DFT results

[HSE06-D3(BJ)//r2SCAN+rVV10] non-crystalline SiO2 with 4.1 surface OH groups per square nanometer, reaction O-H* + RuCpEt(CO)2 → O-RuEt(CO)2* + CpH (RuCpEt(CO)2 = dicarbonyl(cyclopentadienyl)(ethyl)ruthenium) at a full inhibitor layer of (dimethylamino)trimethylsilane (bound by SiMe3(NMe2) + H* → SiC3H9* + C2H7N; 2.8 per nm²), surface cell area 1.45 nm² (remark: not checked against measurements; a higher saddle may lie on the way; an unconfirmed saddle; one patch of a glass that a learned potential made; the slab has a lower form): transition-state energy relative to the separated reactants = 2.84 eV, energy barrier with respect to the adsorbed state = 3.46 eV, TS energy on the inhibited surface relative to that on the uninhibited surface, each at its best site = 2.37 eV
[ωB97M-V//r2SCAN+rVV10] hydroxylated monoclinic ZrO2(-111), with 4.5 bridging OH per nm², carrying the product of O-H* + Ru(tmm)(CO)3 → O-Ru(CO)3(tmm·H)*, reaction Ru(CO)3(tmm·H)* + H2 → RuH(CO)3(tmm·H)* + H* (with that H on an atom that held the fragment), 1.33 nm² cell (remark: not checked against measurements; the reference surface relaxed to a lower form; the surface rearranged as it relaxed): transition-state energy relative to the separated reactants = 1.20 eV, reaction energy from the separated reactants to the adsorbed products = -0.59 eV
[optB88-vdW//r2SCAN+rVV10] bare Mo(110) surface, reaction GaMe3 → GaMe2* + Me* (GaMe3 = trimethylgallium) at a full inhibitor layer of (dimethylamino)trimethylsilane (bound by SiMe3(NMe2) → SiC5H14N* + ½ H2; 2.0 per nm²), surface cell area 1.54 nm² (remark: not checked against measurements; the inhibitors move aside, over an unknown barrier; the top may be a constrained point on the way into the layer): transition-state energy relative to the separated reactants = -0.43 eV
[r2SCAN+rVV10] non-crystalline Al2O3 with 7.2 surface OH groups per square nanometer, reaction O-H* + MoOCl4 → O-MoOCl3* + HCl at a full inhibitor layer of (dimethylamino)trimethylsilane (bound by SiMe3(NMe2) + H* → SiC3H9* + C2H7N; 2.7 per nm²), surface cell area 1.11 nm² (remark: not checked against measurements; one patch of a glass that a learned potential made; the slab has a lower form): transition-state energy relative to the separated reactants = 0.68 eV, energy barrier with respect to the adsorbed state = 1.40 eV, TS energy on the inhibited surface relative to that on the uninhibited surface, each at its best site = 1.95 eV, reaction energy from the separated reactants to the adsorbed products = 0.46 eV, overall energy change of reaction from isolated reactants to isolated products = 0.46 eV
[r2SCAN+rVV10] bare W(110) surface, reaction C3H9Si* + H2O → C3H10OSi + H* at a full inhibitor layer of chlorotrimethylsilane (bound by SiMe3Cl → SiC3H9* + Cl*; 2.0 per nm²), surface cell area 1.48 nm² (remark: this method missed its lab check on layers' densities and losses; a higher saddle may lie on the way): transition-state energy relative to the separated reactants = 0.06 eV, largest local barrier along the path, from an on-path minimum = 1.76 eV
[r2SCAN+rVV10] amorphous Si3N4, surface groups: 4.3 NH2/nm² + 4.3 NH/nm², reaction WF6 → WF5* + F* (opening one of the surface's Si-N bonds), surface cell area 1.16 nm² (remark: this method missed its lab check on barriers; a higher saddle may lie on the way; an unconfirmed saddle; its edge-sharing tetrahedra may be unusually reactive; one patch of a glass that a learned potential made; the slab has a lower form): transition-state energy relative to the separated reactants = -0.54 eV
[rev-vdW-DF2//r2SCAN+rVV10] TiN(100) (clean surface), reaction MoO2Cl2 → MoO2Cl* + Cl* at a full inhibitor layer of CF3COOH (bound by CF3COOH → C2O2F3* + ½ H2; 5.6 per nm²), surface cell area 1.78 nm² (remark: not checked against measurements; a higher saddle may lie on the way; its electronic state is in doubt): transition-state energy relative to the separated reactants = 3.08 eV, energy barrier with respect to the adsorbed state = 3.28 eV, TS energy on the inhibited surface relative to that on the uninhibited surface, each at its best site = 6.33 eV
[rev-vdW-DF2//r2SCAN+rVV10] bare Ru(0001) surface, reaction Ti(NMe2)4 → C8H23N4Ti* + H* (by C-H scission; Ti(NMe2)4 = tetrakis(dimethylamido)titanium) at a full inhibitor layer of butanethiol (bound by BuSH → C4H9S* + ½ H2; 5.7 per nm²), surface cell area 1.57 nm² (remark: not checked against measurements; a surface atom is drawn up, over an unknown barrier; from a constrained structure, not a true saddle): transition-state energy relative to the separated reactants = 4.86 eV, energy barrier with respect to the adsorbed state = 5.38 eV, TS energy on the inhibited surface relative to that on the uninhibited surface, each at its best site = 7.50 eV
[rev-vdW-DF2//r2SCAN+rVV10] non-crystalline HfO2 with 6.7 surface OH groups per square nanometer, reaction Hf(NMe2)4 → HfC8H24N4(H)* (in which the surface's O-H bond parts, with what it took from the surface in brackets; Hf(NMe2)4 = tetrakis(dimethylamido)hafnium) at a full inhibitor layer of trimethoxy(propyl)silane (bound by Si(nPr)(OMe)3 + H* → SiC5H13O2* + CH4O; 2.5 per nm²), less one molecule per cell,, surface cell area 1.19 nm² (remark: not checked against measurements; one patch of a glass that a learned potential made): transition-state energy relative to the separated reactants = -0.20 eV, energy barrier with respect to the adsorbed state = 0.59 eV, TS energy on the inhibited surface relative to that on the uninhibited surface, each at its best site = 1.67 eV, reaction energy from the separated reactants to the adsorbed products = -0.65 eV
[rev-vdW-DF2//r2SCAN+rVV10] bare Cu(111), reaction [C5H7O2]* + Zr(NMe2)4 → NMe2* + [C5H7O2]Zr(NMe2)3* (Zr(NMe2)4 = tetrakis(dimethylamido)zirconium) at a full inhibitor layer of acetylacetone (enol) (bound by Hacac → C5H7O2* + ½ H2; 2.7 per nm²), less one molecule per cell,, 1.48 nm² cell (remark: not checked against measurements; from a constrained structure, not a true saddle): transition-state energy relative to the separated reactants = -1.20 eV
[optB88-vdW//r2SCAN+rVV10] bare C54-TiSi2(001), reaction Ru(tmm)(CO)3 → Ru(tmm)(CO)2* + CO* (Ru(tmm)(CO)3 = tricarbonyl(trimethylenemethane)ruthenium) at a full inhibitor layer of 3-hexyne (bound by hexyne → C6H9* + H*; 2.6 per nm²), less one molecule per cell,, 1.57 nm² cell (remark: not checked against measurements; the slab has a lower form): transition-state energy relative to the separated reactants = -1.23 eV, TS energy on the inhibited surface relative to that on the uninhibited surface, each at its best site = 0.96 eV
[r2SCAN on r2SCAN+rVV10 geometries] 7 at.% F-doped silica glass (SiOF) modeled as Si36F8O68, reaction Si-F + H2 → Si-H + HF of one molecule with one Si-F bond, minimum over the sampled bonds of this type (remark: barely checked against measurements; the glass is a bond-switching model; probably about 0.2 eV too low, to judge by coupled cluster on molecules): reaction barrier measured from the free molecule and the empty glass = 2.56 eV
[r2SCAN on r2SCAN+rVV10 geometries] hydrogenated amorphous silicon carbonitride (SiCN:H) with 39% H (modelled as Si36N22C28H54), reaction Si-H + H2O → Si-OH + H2 of one molecule with one Si-H bond, lowest found in a search over such bonds (remark: barely checked against measurements; the glass is a bond-switching model; probably about 0.2 eV too low, to judge by coupled cluster on molecules): reaction barrier measured from the free molecule and the empty glass = 1.30 eV
[rev-vdW-DF2//r2SCAN+rVV10] bare Co(0001) surface, reaction MoOCl4 → MoCl4* + O*, surface cell area 0.84 nm² (remark: r2SCAN+rVV10 missed its lab check on barriers; other bonds change too; the path was followed in a higher electronic state): transition-state energy relative to the separated reactants = -2.80 eV
[optB88-vdW//r2SCAN+rVV10] bare Pt(111) surface, reaction Ru(C6H6)(chd) → C12H13Ru* + H* (by C-H scission; Ru(C6H6)(chd) = (benzene)(1,3-cyclohexadiene)ruthenium), surface cell area 1.07 nm² (remark: r2SCAN+rVV10 missed its lab check on barriers; its electronic state is in doubt; the saddle may be that of another motion): transition-state energy relative to the separated reactants = -0.95 eV
[r2SCAN+rVV10] TiO2 with an amorphous structure, reaction Ti-O + H2O → Ti-OH + H-O of one molecule with one Ti-O bond, one scissile bond of 1.92 Å selected for a low-lying transition state, with 5 O around the target Ti and 3 Ti around the leaving O, whose other bonds are at 105° and 114° to it (remark: barely checked against measurements; a learned potential made the glass; other bonds change too; probably about 0.2 eV too low, to judge by coupled cluster on molecules; the search is unsure in glasses with a metal; the attacked bond doesn't fully break): reaction barrier measured from the free molecule and the empty glass = -0.45 eV, activation barrier ΔE‡ referenced to the molecule's most stable precursor state at the bond = 0.59 eV